{"compound": "2H-aluminium nitride", "system": "(Mg_Al–V_Al) defect complex, charge 0, spin 1, about Cs symmetry, nucleus: N with 2 Al at 1.85 Å and 1 Mg at 2.02 Å, 3.5 Å from the atom with the most spin", "method": "PBEsol on HSE06 geometries", "remark": "the ground state is unsure; may be spin-contaminated", "¹⁴N Fermi contact hyperfine constant [MHz]": -5.77, "nitrogen-14 anisotropic hyperfine parameter (A∥ − a)/2 [MHz]": -13.1, "¹⁴N quadrupole coupling constant e²qQ/h [MHz]": 6.54, "net spin within the atom's Voronoi cell [electrons]": -0.574}